Computed values

1. Al0.625Ga0.375P/Al0.3125Ga0.6875P heterostructure, coherently strained to (001)-oriented AlAs0.0625P0.9375: HSE06 + spin-orbit coupling CBM of the second layer relative to the first layer 0.164 eV, VBM of the first layer relative to the second layer -0.194 eV, computed energy gap of the first layer 2.198 eV, computed energy gap of the second layer 2.169 eV
2. CdS0.3125Se0.6875/Al0.875Ga0.125Sb heterostructure, coherently strained to (110)-oriented Al0.875Ga0.125Sb: HSE06 + spin-orbit coupling (remark: this method failed a lab check: barrier for electrons) CBM of the second layer relative to the first layer 1.344 eV
3. CdS0.375Te0.625/Cd0.6875Mg0.3125Te on CdTe(001): HSE06 + spin-orbit coupling CBM of the second layer relative to the first layer 0.588 eV, VBM of the first layer relative to the second layer 0.044 eV, computed energy gap of the first layer 1.094 eV, computed energy gap of the second layer 1.725 eV
4. In0.5625Al0.4375As/In0.0625Al0.9375As0.5625Sb0.4375 on InP(001): HSE06 + spin-orbit coupling CBM of the second layer relative to the first layer 0.470 eV, VBM of the first layer relative to the second layer -0.230 eV, computed energy gap of the first layer 1.293 eV, computed energy gap of the second layer 1.533 eV